Calculated properties

HISS gives the (001) surface of KGaH2 in Cmcm (13.5 Å film) an E_vac − E_VBM of 2.89 eV. PBEsol predicts that the (10-10) surface of Ca2RhIn3 in P63/mmc (5.1 Å film) has a surface energy γ of 0.83 J/m². PET-OMat-S (machine-learned potential) gives a neutral Zr vacancy (site 1 of 2) in HfZrC2 in P-3m1 (36-atom cell, from the pure elements) an energy of formation of 8.90 eV. HSEsol gives the point defect Au(Ir) in ZrTaIr2 in P4/mmm (substituted fraction x = 1/16) an average DOS within approximately ±0.4 eV of the Fermi level of 0.518 states/eV per atom.